reactant complex of the gas-phase oxidative addition Cu(hfac) + SiH2Cl2 → CuH(SiHCl2)(hfac), singlet; hfac: hexafluoroacetylacetonate by ωB97M-V//ωB97X-D3(BJ) (remark: not checked against measurements) => enthalpy change from the free reactants at 298 K -67.4 kJ/mol